First-principles data

crystal	symmetry	case	functional	result
Mg5PbSe6	No. 12	-	GGA-PBEsol	incompressibility 62 GPa
GaZnAsS	No. 160	-1.6% biaxial strain parallel to (0001)	r2SCAN+D3(BJ)-ATM	energy difference ΔE with respect to the unstrained lattice 5.898 meV/atom; average in-plane stress (σxx + σyy)/2 (tensile > 0) -2.884 GPa
CH4N2Se	P21212	at 2 GPa	r2SCAN+D3(BJ)	theoretical Eg^dir 3.134 eV
Zn4KAs3	No. 123	-	PBEsol+D3	heat of formation -0.25 eV atom⁻¹